## unpassivated Mo(110) surface, reaction SiH3* → SiH2* + H* (further dissociation; following SiH4 → SiH3* + H*; the grafted Si is bonded to three Mo of the surface), 1.12 nm² cell
RPBE//r2SCAN+rVV10 results
remark: not checked against measurements
reaction energy: -0.18 eV
reaction energy (to the product, at the best site found): -0.39 eV

## bare Si(001) slab with 2×1 surface periodicity, reaction AsH2C(CH3)3(g) → AsHC(CH3)3* + H* (dissociative adsorption) at facing atoms of two dimer rows (bare Si and bare Si), 2.36 nm² cell
RPBE//r2SCAN+rVV10 results
remark: not checked against measurements; a state with two lone dangling bonds may have a lower, spin-polarized form
reaction energy (from the separated reactants to the product): -1.28 eV

## clean (110) facet of W, reaction SiH3(NiPr2) → SiH3* + NiPr2* (SiH3(NiPr2) = (diisopropylamino)silane), 1.13 nm² cell
rev-vdW-DF2//r2SCAN+rVV10 results
remark: not checked against measurements
reaction energy (from the separated reactants to the adsorbed products, with the surface annealed): -3.00 eV

## the reaction CCHCHCCHC* → CCHCHC* + CHC* on Si-terminated C54-TiSi2(111)
RPBE//rev-vdW-DF2 results
remark: not checked against measurements; the surface itself rearranges
reaction energy (each species adsorbed separately): 0.70 eV

## the reaction CH2CHCH2O* → CH2CHCHO* + H* on Ru(0001)
r2SCAN+rVV10//rev-vdW-DF2 results
remark: not checked against measurements
reaction energy (each species adsorbed separately): -0.48 eV

## reaction Ni(PF3)* → Ni* + PF3* on Si-terminated NiSi2(111)
r2SCAN+rVV10//rev-vdW-DF2 results
remark: this method puts whole depositions too far uphill
reaction energy (each species adsorbed separately): 1.30 eV

## IrH(PF3)(a) → IrH(a) + PF3(a), IrAl(110), Al/Ir termination
rev-vdW-DF2 results
remark: this method puts whole depositions too far uphill
reaction energy (each species adsorbed separately): 0.35 eV

## reaction Rh(CH3NC(CH2)NCH3)* → Rh* + CH3NC(CH2)NCH3* on Si-terminated MnP-type RhSi(011) (axes b < a < c)
optB88-vdW//rev-vdW-DF2 results
remark: this method puts whole depositions too far uphill
reaction energy (each species adsorbed separately): 0.75 eV